1. Y₅ScN₆ [C2/m], scandium self-interstitial: r2SCAN with HSE06 band edges (remark: further charges may be stable) (+3/+2) level relative to the valence band maximum 1.06 eV, (+3/+2) level's depth below the conduction band minimum 0.01 eV, (+2/+1) level relative to the valence band maximum 1.06 eV, (+2/+1) level's depth below the conduction band minimum 0.00 eV, (+1/0) level relative to the valence band maximum 1.07 eV, (+1/0) level's depth below the conduction band minimum 0.00 eV
2. β-GaAlO₃, chlorine incorporated on the oxygen sublattice, Wyckoff position 4i (0.17, 0, 0.62), at the chemical potential limit that most favours the defect: r2SCAN with HSE06 band edges (remark: further charges may be stable) charge-state +1 formation energy (EF at the VB maximum) -1.32 eV, charge-state -1 formation energy (EF at the VB maximum) 9.04 eV
3. (100) YbPo surface [Fm3̄m], YbPo termination above YbPo: r2SCAN+rVV10 surface relaxation Δz of the outer Po atoms (relative to the slab center, outward positive) 0.14 angstrom, surface relaxation Δz of the outer Yb atoms (relative to the slab center, outward positive) -0.14 angstrom
4. barium tetragermanate-type BaSi₄O₉ [P321], oxygen vacancy, 6g site at (0.11, 0.79, 0.33): DD-RSH-CAM (+2/0) level relative to the valence band maximum 5.32 eV, (+2/0) level's depth below the conduction band minimum 3.39 eV, (0/-1) level relative to the valence band maximum 7.67 eV, (0/-1) level's depth below the conduction band minimum 1.04 eV, (-1/-2) level relative to the valence band maximum 7.93 eV, (-1/-2) level's depth below the conduction band minimum 0.78 eV
5. Sc₄HfN₅ [Immm], neutral scandium vacancy, Wyckoff 4i, x = 0, y = 0, z = 0.4, scandium-rich growth: r2SCAN formation energy without structural relaxation 6.56 eV, change in total magnetization 0.0 μ_B
6. (011) La₂MoN₄ surface [P2₁/c], N termination above N and LaN, from the bulk band edges: r2SCAN electron affinity (EA) 1.86 eV
7. orthorhombic germanium(IV) sulfide [Fdd2], fluorine incorporated on the sulfur sublattice, site multiplicity 16, Wyckoff letter b, coordinates 0.09, 0.27, 0.41: r2SCAN+rVV10 with HSE06 band edges ZPL for capture of a valence-band hole (initial charge state 0) 1.79 eV, Franck–Condon relaxation energy on hole trapping by the 0 charge state 0.94 eV, mean phonon energy Eph for capture of a hole by the 0 charge state 23 meV, lower limit on the Huang–Rhys factor for hole capture by a center of charge 0 41.1, classical activation barrier to radiationless hole capture at a centre of charge 0 0.19 eV, Eem (radiative h⁺ capture, initial charge 0) 0.84 eV
8. Cu2ZnGeSe4 [I-4], (110) surface, ending in CuGeSe2 over CuZnSe2, from the bulk band edges: r2SCAN electron affinity (EA) 4.84 eV
9. GaF3 [R-3c], interstitial F: r2SCAN with HSE06 band edges (+1/0) level relative to the valence band maximum 1.79 eV, (+1/0) level's depth below the conduction band minimum 5.96 eV, (0/-1) level relative to the valence band maximum 3.84 eV, (0/-1) level's depth below the conduction band minimum 3.91 eV
10. ZrO2, Co migration by the interstitial mechanism, monoclinic, charge +2, unpaired electrons: 1: RPA+ on r2SCAN's orbitals (remark: If the spin changes on the way, to 3 unpaired electrons, the barrier in r2SCAN could be as low as 2.90 eV; If the spin changes on the way, to 3 unpaired electrons, the barrier in HSE06 could be as low as 2.59 eV; this method missed its lab check) ΔEm ([1 0 1] direction) 3.52 eV
11. AgZn₂GaO₄ [I4̄2m], nickel incorporated on the zinc sublattice: DD-RSH-CAM (remark: further charges may be stable) (+1/0) level relative to the valence band maximum 0.61 eV, (+1/0) level's depth below the conduction band minimum 2.11 eV
12. Sn₀.₉₆₇Si₀.₀₃₃ [Fd3̄m], random solid solution: r2SCAN mixing energy per atom (ΔE_mix) 15.6 meV/atom, regular-solution interaction parameter 0.483 eV per shared site, mass density 5.53 g/cc, (V − V_Vegard)/V_Vegard -0.1 %
13. alpha-gallium orthophosphate, neutral oxygen vacancy, O-rich growth conditions, 6c site at fractional coordinates (0.09, 0.68, 0.27): r2SCAN formation energy without structural relaxation 5.29 eV, change in total magnetization 0.0 μ_B
14. monoclinic rubidium tantalate, oxygen vacancy, Wyckoff position 4i (0.12, 0, 0.45), at the chemical potential limit that most favours the defect: r2SCAN with HSE06 band edges defect formation enthalpy with the Fermi energy at midgap -1.11 eV
15. Sr3Cu2O5 [Immm], (110) surface, ending in half a plane of O over Sr3Cu2O3: r2SCAN calculated surface gap 0.41 eV
16. (110) stannite Cu₂ZnSiTe₄ surface [I4̄2m], half a layer of Cu₂Te₂ termination above ZnSiTe₂: r2SCAN+rVV10 surface relaxation Δz of the outer Te atoms (relative to the slab center, outward positive) 0.21 angstrom, surface relaxation Δz of the outer Cu atoms (relative to the slab center, outward positive) -0.62 angstrom